Simulation summary

* Ti7Al (Fm-3m): DFT (r2SCAN) L* (CIELAB colour) 78, colour parameter a* 1, colour coordinate b* 2, CIE 1976 a,b chroma 2
* Ir3PdGe4 (Pm, No. 6): DFT (r2SCAN) L* (CIELAB colour) 73, colour parameter a* 1, colour coordinate b* -1, CIE 1976 a,b chroma 1
* Ba3PdCu (P21/m, No. 11): DFT (r2SCAN) L* (CIELAB colour) 75, colour parameter a* 0.00, colour coordinate b* 9, CIE 1976 a,b chroma 9
* YMg10Ag2 (Fmmm, No. 69): DFT (r2SCAN) L* (CIELAB colour) 88, colour parameter a* 0.00, colour coordinate b* -3, CIE 1976 a,b chroma 3
* Pd4CuAs2 (P4/mmm, No. 123): DFT (r2SCAN) L* (CIELAB colour) 76, colour parameter a* 4, colour coordinate b* 4, CIE 1976 a,b chroma 6
* LaYAsSe (R3m, No. 160): r2SCAN+rVV10 L* (CIELAB colour) 54, colour parameter a* -8, colour coordinate b* -9, CIE 1976 a,b chroma 12
* YScRh4Ga2 (P4/mmm, No. 123): DFT (r2SCAN) L* (CIELAB colour) 72, colour parameter a* 15, colour coordinate b* -1, CIE 1976 a,b chroma 15
* Ca8Rh3Ag2 (Cmmm, No. 65): DFT (r2SCAN) L* (CIELAB colour) 82, colour parameter a* 0.00, colour coordinate b* 8, CIE 1976 a,b chroma 8
* Y3Pt8Cu (R3m, No. 160): DFT (r2SCAN) L* (CIELAB colour) 81, colour parameter a* -3, colour coordinate b* -1, CIE 1976 a,b chroma 3
* ZrPt9Al2 (P4/mmm, No. 123): DFT (r2SCAN) L* (CIELAB colour) 82, colour parameter a* -1, colour coordinate b* -3, CIE 1976 a,b chroma 3
* Ag12TeO7 (R-3, No. 148): DFT (r2SCAN) L* (CIELAB colour) 61, colour parameter a* -2, colour coordinate b* 0.00, CIE 1976 a,b chroma 2
* V2AlSb3 (P-4m2, No. 115): DFT (r2SCAN) L* (CIELAB colour) 77, colour parameter a* 1, colour coordinate b* 0.00, CIE 1976 a,b chroma 1
* Ca5Mg4Rh4 (I4/m, No. 87): DFT (r2SCAN) L* (CIELAB colour) 80, colour parameter a* 1, colour coordinate b* 1, CIE 1976 a,b chroma 2
* PrFe2Ge2 (I4/mmm, No. 139): DFT (r2SCAN) L* (CIELAB colour) 73, colour parameter a* -2, colour coordinate b* 6, CIE 1976 a,b chroma 6
* Mg5IrAg (P4/mmm, No. 123): DFT (r2SCAN) L* (CIELAB colour) 84, colour parameter a* 4, colour coordinate b* 6, CIE 1976 a,b chroma 7
* Rh2In2Ga (P4/mbm, No. 127): DFT (r2SCAN) L* (CIELAB colour) 73, colour parameter a* 2, colour coordinate b* 8, CIE 1976 a,b chroma 8
* Sc2GeTe (R3m): DFT (r2SCAN) L* (CIELAB colour) 71, colour parameter a* -1, colour coordinate b* -3, CIE 1976 a,b chroma 3
* B1 YbTe: r2SCAN+rVV10 L* (CIELAB colour) 52, colour parameter a* 0.00, colour coordinate b* -5, CIE 1976 a,b chroma 5
* Au7Zn2Al2 (Imm2, No. 44): DFT (r2SCAN) L* (CIELAB colour) 88, colour parameter a* 0.00, colour coordinate b* 1, CIE 1976 a,b chroma 1
* Sc5P3 (P63/mcm, No. 193): DFT (r2SCAN) L* (CIELAB colour) 66, colour parameter a* 8, colour coordinate b* 2, CIE 1976 a,b chroma 8
* Ca2Pt4AgGa3 (P-4m2, No. 115): DFT (r2SCAN) L* (CIELAB colour) 81, colour parameter a* -1, colour coordinate b* 6, CIE 1976 a,b chroma 6
* CaMgGa2 (Pnma, No. 62): DFT (r2SCAN) L* (CIELAB colour) 77, colour parameter a* 4, colour coordinate b* -2, CIE 1976 a,b chroma 4
* YPtZn (Pnma, No. 62): DFT (r2SCAN) L* (CIELAB colour) 76, colour parameter a* 2, colour coordinate b* 3, CIE 1976 a,b chroma 3
* Hf6NbIr5 (Cmmm, No. 65): DFT (r2SCAN) L* (CIELAB colour) 78, colour parameter a* -1, colour coordinate b* 3, CIE 1976 a,b chroma 3